Computed values

orthorhombic Mn$_2$B (100) / r2SCAN / E$_{surf}$ 2.63 J/m2
wurtzite-derived Mg$_2$SbN$_3$ (010) / r2SCAN / E$_{surf}$ 1.53 J/m2